DFT results

Q: What does r2SCAN-D4//ωB97X-D3(BJ) give for TaI₅ + AlH₃ → TaHI₄ + AlH₂I (gas-phase ligand exchange) (remark: not checked against measurements)?
A: The relative enthalpy ΔH of the singlet TS in step 2 of 2 at 298 K (separated reactants as zero) is -98.0 kJ mol⁻¹.

Q: What does HSE06 + transition-state theory with a kT/h prefactor give for a silicon dangling bond back-bonded to three carbon atoms near the interface of SiO₂ with the (112̄0) face of 4H-SiC (0.8 Å into the 4H-SiC from interface 2, total charge 0, reaction: Si-H → H in one of that atom's back bonds) (remark: one path at one site in one model; this method missed its lab check)?
A: The log₁₀ of the forward reaction rate (s⁻¹) including zero-point energy at 125 °C is -29.6 and the log₁₀ of the forward reaction rate (s⁻¹) including zero-point energy at 400 °C is -12.0.

Task: estimate the r2SCAN on HSE06 geometries result for the Sn_{Si}–C_{O} center in α-quartz silicon(IV) oxide (charge -1, spin 1/2, about C1 symmetry, nucleus: C with 1 Si at 1.78 Å and 1 Sn at 2.02 Å, part of the defect and with the most spin) (remark: in a test radical the isotropic part was over 25% off the all-electron value).
Answer: isotropic HFCC for ¹³C 123 MHz and dipolar part of the ¹³C hyperfine interaction, (A∥ − A_iso)/2 68.2 MHz

Q: What does rev-vdW-DF2//r2SCAN+rVV10 give for (cyclopentadienyl)tris(dimethylamido)hafnium adsorbed on a full inhibitor layer of butyl(dimethylamino)dimethylsilane (bound by SiMe2(nBu)(NMe2) → SiC8H20N* + ½ H2; 1.3 per nm²) on bare Cu(111) (1.48 nm² cell) (remark: not checked against measurements)?
A: The molecular E_ads, negative for exothermic adsorption is -0.79 eV.

Q: What does HSE06 give for the Hᵢ–N_{Ge} center in germanium (in its lowest form at each charge) (remark: unreliable, as a carrier is only weakly bound)?
A: The algebraically smallest eigenvalue of P_ij, the elastic dipole tensor, in the -1 charge state with E_F at the valence-band edge (positive if the crystal expands) is -6.3 eV, the intermediate principal value of the force dipole tensor (elastic dipole, positive for dilation of the crystal) in the -1 charge state, E_F at the valence band top is -6.3 eV and the maximum principal elastic dipole, charge -1, E_F − E_VBM = 0 (positive for expansion) is 5.1 eV.

Task: estimate the ωB97M-V//ωB97X-D3(BJ) result for Cl⁺ fragment ion production via e⁻ + FeCl(CO)₃ → Fe(CO)₃ + Cl⁺ + 2e⁻ in the gas phase (remark: not checked against measurements; a ground state's spin is unsure).
Answer: 0 K thermochemical limit for the reaction 16.64 eV

Task: estimate the LC-ωPBE-D3(BJ)/SMD//B3LYP-D4 result for Ge–O bond cleavage in GeCl(OH)₂-OGeH₃ (a cluster model of GeO₂) by H₃PO₄ in aqueous solution (3 further explicit waters, etchant at 1 mol/L, associative path) (remark: this method missed its lab check; the change with temperature is unreliable; rough, as its top isn't a saddle).
Answer: lg(k/s⁻¹) per bond from Eyring theory at 80 °C and c(etchant) = 1 mol/L 4.9 and lg(k/s⁻¹) per bond from Eyring theory at 160 °C and c(etchant) = 1 mol/L 4.2

Task: estimate the HSE06-D3(BJ)//r2SCAN+rVV10 result for the reaction MoCl5 → MoCl4* + Cl* at a full inhibitor layer of acetic acid (bound by AcOH + OH* → C2H3O2* + H2O; 4.5 per nm²) on hydroxylated monoclinic ZrO₂ (1̄11) surface with a bridging OH density of 4.5 nm⁻² (1.33 nm² cell) (remark: not checked against measurements; a surface atom is drawn up, over an unknown barrier; other bonds change too).
Answer: final-state energy with products adsorbed, relative to reactants at infinite separation -2.12 eV

Task: estimate the rev-vdW-DF2 result for adsorbed CH₂NH₂ on Co(0001).
Answer: net QTAIM charge on the adsorbate -0.18 e, adsorption-induced work function change at a coverage of one adsorbate per 0.85 nm² -1.15 eV and highest harmonic vibrational frequency of the adsorbate 3436 cm^-1

Task: estimate the PBEsol + transition-state theory with r2SCAN vibrations result for the Si vacancy on the Si termination of C40-phase NbSi₂(101̄0) (top atoms shifted to the lowest form found in the cut's own cell) (remark: the same calculation in r2SCAN missed its lab check on pure metals' adatoms).
Answer: base-10 logarithm of the defect diffusion coefficient (cm²/s) across [010] at 300 °C -21.7, log10 of the surface mass-transport diffusivity δD (cm³/s) at 100 °C across [010], stoichiometric crystal -44.0, log10 of the surface mass-transport diffusivity δD (cm³/s) at 300 °C across [010], stoichiometric crystal -31.7 and log10 of the surface mass-transport diffusivity δD (cm³/s) at 400 °C across [010], stoichiometric crystal -28.3

Task: estimate the r2SCAN+rVV10//rev-vdW-DF2 result for the reaction CHNH* → HCN* + H* on Ir(111) (remark: the same calculation in rev-vdW-DF2 missed its lab check).
Answer: E_a from the adsorbed reactant 1.40 eV

Task: estimate the B2GP-PLYP-D3(BJ)//ωB97X-D3(BJ) result for gaseous SnCp(OH) (name: (cyclopentadienyl)(hydroxo)tin) (remark: not checked against measurements).
Answer: ionization energy without geometry relaxation 8.58 eV, adiabatic ionisation energy 8.05 eV, EA_v -0.02 eV, adiabatic electron affinity EA_ad (anion undergoes rearrangement) 0.48 eV and VDE of the rearranged anion 1.20 eV